Computed values

low-density a-InGaZnO4 model with ρ = 5.53 g·cm⁻³, O atom (bonded to 4 In; 3.51 Å from the defect) at interstitial H (charge -1; as a hydroxyl; nearest metals Ga at 2.3 Å, Zn at 2.4 Å, Zn at 2.7 Å, Ga at 2.8 Å and In at 2.9 Å)
functional: LAK on r2SCAN geometries
remark: such values missed their lab check; a learned potential made the glass; metals trap two of the electrons, and in HSE06 such forms are almost never as stable as charge +1
quadrupole coupling C_Q of ¹⁷O: 1.95 MHz